Simulation summary

compound; case; method; remark; result
SiO₂/4H-SiC(112̄0) stack; "C atom (bonded to 4 Si at 1.88 Å; 3.1 Å from the defect's centre; 3.7 Å into the 4H-SiC from the interface) at a C vacancy (charge 0; 6.9 Å into the 4H-SiC from the interface) in a stack"; r²SCAN ΔSCF on HSE06 geometries; "atoms' shifts narrowly missed their lab check; one small model of the interface"; C 1s BE shift (reference: mean peak position inside defect-free 4H-SiC) -0.04 eV
clean (100) facet of the cubic polymorph of TaN (distorted structure); "C atom (bonded to 3 H and N; one of 6 alike) of intact adsorbed SiH(NMe2)3, coverage = 0.65/nm2"; RPBE ΔSCF on r²SCAN+rVV10 geometries; "not checked against measurements; the thin slab distorts; the surface is metastable, as it has a lower form; the slab is probably too thin, so it may be 0.4 eV off; the hole is probably overscreened in this small cell; a charge-transfer final state, so the main line may lie higher"; ΔBE(C 1s) vs. C bonded to 3 H and N in SiH(NMe2)3(g) (adsorbate-free surface work function added) -0.88 eV
bare Cu(100); "C atom (bonded to H and 2 C, and to Cu of the surface; one of 3 alike) of intact adsorbed Ru(EtCp)2, coverage 0.99 per nm²"; PBEsol ΔSCF on r²SCAN+rVV10 geometries; "not checked against measurements; partly dissociated, with a bond stretched by over 18%"; core-level C 1s binding-energy shift (relative to C bonded to H, 2 C and Ru in gaseous Ru(EtCp)2, a mean over 3 such atoms, after adding the adsorbate-free surface's work function) -0.92 eV
amorphous Al₂O₃ with a surface OH density of 7.2 nm⁻²; "C atom (bonded to H, 2 C and Zr; one of 5 alike) of intact adsorbed ZrCp(NMe2)3, coverage = 0.45/nm2"; PBEsol ΔSCF on r²SCAN+rVV10 geometries; "not checked against measurements; one small patch, and a learned potential made the glass; the surface is metastable, as it has a lower form; at best metastable, as a reacted form is lower; a bond of the surface opens"; C 1s core-level shift (CLS) vs. C bonded to H, 2 C and Zr in gas-phase ZrCp(NMe2)3 0.40 eV
bare Ir(111); "C atom (in C10H9Co2O4; bonded to C, and to 3 Ir of the surface) of reacted dicobalt hexacarbonyl tert-butylacetylene (split into C10H9Co2O4 (on Ir), 2 × CO (on Ir) and H (on Ir)), coverage 0.63 per nm²"; RPBE ΔSCF on r²SCAN+rVV10 geometries; "not checked against measurements; other products may be lower"; core-level C 1s binding-energy shift (relative to C bonded to H, C and 2 Co in gaseous CCTBA, after adding the adsorbate-free surface's work function) -0.55 eV
clean GaN(101̄0) slab; C atom (bonded to 2 H, C and Al, and to Ga of the surface) of intact adsorbed AlEt3, coverage = 1.01/nm2; r²SCAN ΔSCF on r²SCAN+rVV10 geometries; "not checked against measurements; at best metastable, as a reacted form is lower"; "binding-energy shift ΔEB of the C 1s level relative to C with 2 H, C and Al as neighbors in gaseous Et3Al 0.00 eV; initial-state contribution to the C 1s core-level shift relative to C bonded to 2 H, C and Al in gaseous AlEt3 1.78 eV; ΔEFS, final-state C 1s shift relative to C with 2 H, C and Al neighbours in free triethylaluminium -1.78 eV"
clean C54-TiSi₂(001); "C atom (bonded to H and 2 C; one of 4 alike) of intact adsorbed benzotriazole, coverage = 0.64/nm2"; r²SCAN ΔSCF on r²SCAN+rVV10 geometries; "not checked against measurements; the thin slab distorts; the surface is metastable, as it has a lower form"; "core-level C 1s binding-energy shift (relative to C bonded to H and 2 C in gaseous benzotriazole, a mean over 4 such atoms, after adding the adsorbate-free surface's work function) -2.01 eV; initial-state part of the C 1s shift (relative to C bonded to H and 2 C in gaseous benzotriazole, a mean over 4 such atoms, after adding the adsorbate-free surface's work function) 0.04 eV; final-state (screening) part of the C 1s shift (relative to C bonded to H and 2 C in gaseous benzotriazole, a mean over 4 such atoms, after adding the adsorbate-free surface's work function) -2.05 eV"
clean (1̄11) face of ZrO₂ in the monoclinic phase; "C atom (in C2H6N; bonded to 3 H and N; one of 2 alike) of the adsorbed product of the step Hf(NMe2)4 → Hf(NMe2)3* + NMe2*, coverage = 0.75/nm2"; PBEsol ΔSCF on r²SCAN+rVV10 geometries; "not checked against measurements; the product may have lower forms"; carbon 1s core-electron binding-energy shift relative to C bonded to 3 H and N in gaseous Hf(NMe2)4, averaged over 8 such atoms -1.08 eV
Si(111), with one Cl on each top Si atom; "C atom (in C4H10AlO; bonded to 3 H and Al) of reacted AlMe2(OiPr) (split into C4H10AlClO (with Cl from the slab, with no bond to the surface) and CH3 (on Si)), coverage 0.87 per nm²"; HSE06 ΔSCF on r²SCAN+rVV10 geometries; "not checked against measurements; other products may be lower"; C 1s photoelectron binding-energy shift ΔEb, taking C bonded to 3 H and Al in gaseous Me2Al(O-i-Pr) as zero -0.65 eV
bare (0001) β-Si₃N₄; C atom (bonded to 3 C and Ru) of intact adsorbed Ru(EtCp)2, coverage = 0.67/nm2; PBEsol ΔSCF on r²SCAN+rVV10 geometries; "not checked against measurements; the surface is metastable, as it has a lower form; partly dissociated, with a bond stretched by over 18%; less sure, as electrons probably drifted into a level that the hole pulls down"; core-level C 1s binding-energy shift (relative to C bonded to 3 C and Ru in gaseous Ru(EtCp)2) 0.92 eV
H/Ru(0001) (1 ML, fcc hollow); "C atom (in C16H40N4Ta, which has no bond to the surface; bonded to 3 H and C; one of 9 alike) of reacted Ta(NtBu)(NEt2)3 (turned into C16H40N4Ta (with H from the slab, with no bond to the surface)), coverage = 0.63/nm2"; r²SCAN ΔSCF on r²SCAN+rVV10 geometries; "not checked against measurements; other products may be lower; the hole is probably overscreened in this small cell"; "core-level C 1s binding-energy shift (relative to C bonded to 3 H and C in gaseous Ta(NtBu)(NEt2)3, a mean over 9 such atoms, after adding the adsorbate-free surface's work function) 0.58 eV; final-state (screening) part of the C 1s shift (relative to C bonded to 3 H and C in gaseous Ta(NtBu)(NEt2)3, a mean over 9 such atoms, after adding the adsorbate-free surface's work function) -1.36 eV"
clean rutile-TiO₂(110) slab; "C atom (in C5HF6O2; bonded to O and 2 C; one of 2 alike) of reacted hexafluoroacetylacetone (enol) (split into C5HF6O2 (on Ti) and H (on O)), coverage = 0.87/nm2"; PBEsol ΔSCF on r²SCAN+rVV10 geometries; "not checked against measurements; other products may be lower"; core-level C 1s binding-energy shift (relative to C bonded to O and 2 C in gaseous Hhfac, a mean over 2 such atoms) -1.27 eV
fluorinated wurtzite ZnO(101̄0) slab, 11.9 F per nm²; C atom (bonded to 2 O and C) of intact adsorbed acetic acid, coverage = 0.75/nm2; r²SCAN ΔSCF on r²SCAN+rVV10 geometries; "not checked against measurements; the surface is metastable, as it has a lower form; less sure, as electrons probably drifted into a level that the hole pulls down"; "C 1s binding energy minus that of C bonded to 2 O and C in gaseous AcOH 0.24 eV; C 1s BE shift due to final-state effects (ref. C bound to 2 O and C in AcOH vapour) -1.80 eV"
amorphous InGaZnO₄ with a surface OH density of 6.9 nm⁻²; "C atom (bonded to 2 H, N and C; C-N 1.45 Å, C-C 1.53 Å; one of 2 alike) of intact adsorbed SiH2(NEt2)2, coverage = 0.43/nm2"; r²SCAN ΔSCF on r²SCAN+rVV10 geometries; "not checked against measurements; one small patch, and a learned potential made the glass; the surface is metastable, as it has a lower form; at best metastable, as a reacted form is lower; a bond of the surface opens"; "C 1s binding energy shift relative to gas-phase SiH2[N(C2H5)2]2 (C bonded to 2 H, N and C) -0.95 eV; initial-state part of the C 1s shift (relative to C bonded to 2 H, N and C in gaseous SiH2(NEt2)2) -0.18 eV; final-state (screening) part of the C 1s shift (relative to C bonded to 2 H, N and C in gaseous SiH2(NEt2)2) -0.77 eV"
(101) face of alpha-cristobalite SiO₂ carrying 4.9 hydroxyls per square nanometre as single silanols; "C atom (in C6H19N3Sb; bonded to 3 H and N; C-N 1.48 Å; one of 2 alike) of reacted Sb(NMe2)3 (turned into C6H19N3Sb (with H from the slab, on O)), coverage = 0.61/nm2"; r²SCAN ΔSCF on r²SCAN+rVV10 geometries; "not checked against measurements; other products may be lower; less sure, as electrons probably drifted into a level that the hole pulls down"; core-level C 1s binding-energy shift (relative to C bonded to 3 H and N in gaseous Sb(NMe2)3) 0.86 eV
hydroxylated (0001) surface of hexagonal La₂O₃ with 10.0 OH groups per nm²; "C atom (in C3H8AlO2; bonded to H, O and 2 C) of the adsorbed product of the step O-AlMe(OiPr)* + H2O → O-Al(OH)(OiPr)* + CH4 (earlier: AlMe2(OiPr) monomer binds at O-H and loses Me as CH4), coverage = 0.83/nm2"; PBEsol ΔSCF on r²SCAN+rVV10 geometries; "not checked against measurements; one of several forms of this termination; the surface is metastable, as it has a lower form; the product may have lower forms; a little less sure, as it converged slowly"; C 1s core-level shift with respect to C bound to H, O and 2 C in gas-phase dimethylaluminum isopropoxide -1.49 eV